Calculated properties

We ran DFT (PBE) on CsCl-type LuMg and found that its density of states within about 0.2 eV of the Fermi energy is 1.093 states/eV per atom and its mean Fermi speed is 3.819 10⁵ m/s.